| Crystal | Symmetry | Case | Method | Remark | Surface energy per unit area [J/m²] |
|---|---|---|---|---|---|
| Pt₃S₂Se₂Te₂ (010) | Cm, no. 8 | 5.8 Å film | HSE06 | doubtful: it includes the strain energy of another functional's geometry | 0.87 |
| Ge₅Si₄C (11-20) | R3m, no. 160 | 7.6 Å film | LDA | doubtful: it includes the strain energy of another functional's geometry | 1.04 |
| MgSc₄AgZn₂ (11-20) | R-3m, no. 166 | 7.2 Å film | LDA | doubtful: it includes the strain energy of another functional's geometry | 1.58 |
| Sc4BBrCl4 | C2/m | (010) surface, 7.1 Å film | vdW-DF3-opt2 | doubtful: it includes the strain energy of another functional's geometry | 1.07 |
| Ta5Ru | C2/m | (100) surface, 4.8 Å film | r2SCAN | - | 3.26 |
| Nb₅IrRh₄ (101) | P4/mmm, no. 123 | 8.4 Å film | PBEsol | - | 2.87 |
| LiCaSn (11-20) | P-6m2, no. 187 | 7.3 Å film | r2SCAN | - | 0.82 |
| HoOF | R-3m | (0001) surface, 6.3 Å film | r2SCAN | - | 1.24 |
| Ag₃SF₂ (010) | Immm, no. 71 | 7.3 Å film | r²SCAN+SOC | doubtful: it includes the strain energy of another functional's geometry | 0.42 |
| FePd₆Au₅ (010) | Cmmm, no. 65 | 6.0 Å film | PBEsol | - | 1.53 |
| Co3Al4 | R3m | (11-20) surface, 6.8 Å film | r2SCAN | doubtful | 1.53 |
| W₆Ni₇ (10-11) | R-3m, no. 166 | 4.0 Å film | SevenNet-0 (machine-learned potential) | - | 3.00 |
| Au₂In₂Bi (100) | Cmc2₁, no. 36 | 8.6 Å film | r²SCAN+SOC | doubtful: it includes the strain energy of another functional's geometry | 0.59 |
| Cd₅SSe₂Te₂ (010) | Cm, no. 8 | 4.4 Å film | mBEEF | doubtful: it includes the strain energy of another functional's geometry | 0.21 |
| YSc₄ (110) | I4/m, no. 87 | 15.5 Å film | HSE06 | doubtful: it includes the strain energy of another functional's geometry | 1.27 |
| NbNi₂Al₃ (110) | P4/mmm, no. 123 | 8.1 Å film | PBEsol | - | 1.95 |
| Ni₃Fe (100) | P4/nmm, no. 129 | 4.9 Å film | PET-OMat-S (machine-learned potential) | - | 2.46 |
| YAl3O6 | C2/c | (001) surface, 10.2 Å film | HSE06 | - | 1.45 |
| VIr₂Zn (110) | P4/mmm, no. 123 | 9.9 Å film | r2SCAN | - | 2.57 |
| SrLa₅Au₆ (010) | Cmmm, no. 65 | 7.9 Å film | r2SCAN | - | 0.83 |
| Y₅Pd₄In (110) | P4/mmm, no. 123 | 9.9 Å film | r²SCAN+SOC | doubtful: it includes the strain energy of another functional's geometry | 1.09 |
| NaCuBrI | P3m1 | (11-20) surface, 6.5 Å film | AM05 | - | 0.04 |
| Ti₄In₃ (10-11) | P6₃/m, no. 176 | 7.8 Å film | HSE06 | doubtful: it includes the strain energy of another functional's geometry | 1.58 |
| CoNi₂ (001) | Immm, no. 71 | 14.7 Å film | HSE06 | doubtful: it includes the strain energy of another functional's geometry | 2.00 |
| Pd2Bi | Cmc21 | (110) surface, 10.1 Å film | r2SCAN | - | 0.57 |
| BaAuIn₃ (100) | I4mm, no. 107 | 4.7 Å film | r²SCAN+D3(BJ) | - | 0.84 |
| V₂IrC (11-20) | R3m, no. 160 | 8.5 Å film | r2SCAN | - | 3.27 |
| Ru2ZnAl3 | P4/mmm | (101) surface, 11.7 Å film | HSE06 | doubtful: it includes the strain energy of another functional's geometry | 2.41 |
| CaLaCuTe₃ (010) | P2₁/m, no. 11 | 6.4 Å film | r²SCAN+rVV10 | - | 0.81 |
| Ta5WMo6 | Immm | (001) surface, 20.3 Å film | HISS | doubtful: it includes the strain energy of another functional's geometry | 3.22 |
| Rb₂O (11-20) | R-3m, no. 166 | 8.3 Å film | AM05 | - | 0.29 |
| Hf₃N (11-20) | P6₃22, no. 182 | 5.5 Å film | PBEsol | - | 2.71 |